{"compound": "Li27Mg6Mn5N22 (lithium magnesium manganese nitride)", "space_group": "P1, triclinic", "method": "r²SCANh", "formation energy from the elements [eV/atom]": -0.62}